Calculated properties

## TaReMoP3 in P-6
r2SCAN results
formation energy: -0.7 eV per atom

## HfTiC2 in P4/nmm
r2SCAN results
formation energy: -1.0 eV per atom

## W2Mo in Immm, #71
r2SCAN results
formation energy: 0.4 eV per atom

## MoWGe in P3m1, #156
LDA results
formation energy: 0.3 eV per atom

## In4SbAs3 in P-43m
PBEsol results
formation energy: -0.1 eV per atom

## full-Heusler Pd2LiGe
PBEsol results
formation energy: -0.6 eV per atom

## Zn2MgO3 in I-4m2, #119
MS2 results
remark: doubtful: it includes the strain energy of another functional's geometry
formation energy: -1.8 eV per atom

## TaHfCN in P3m1, #156
r2SCAN results
formation energy: -1.2 eV per atom

## NbV3N4 in P4/mmm, #123
r2SCAN results
formation energy: -1.1 eV per atom

## Mo2W in I4/mmm, #139
PET-MAD-S 1.6 (machine-learned potential) results
formation energy: 0.0 eV per atom

## Nb3Ir in Pm-3n
PBE results
formation energy: -0.4 eV per atom

## TaRuNiAl in P4mm
MACE-MPA-0 (machine-learned potential) results
remark: doubtful: it relaxed to a cell whose proportions differ from the given one's by over 8%
formation energy: -0.5 eV per atom

## ZnHg2Se3 in P3m1, #156
r²SCAN+D3(BJ) results
remark: doubtful: it includes the strain energy of another functional's geometry
formation energy: -0.4 eV per atom

## NbTaC2 in P-6m2, #187
PBE results
remark: doubtful: it includes the strain energy of another functional's geometry
formation energy: -0.5 eV per atom

## Mo2TiNb in Fm-3m, #225
PBE results
formation energy: -0.1 eV per atom

## WMoCV in P3m1, #156
MACE-MPA-0 (machine-learned potential) results
formation energy: 0.2 eV per atom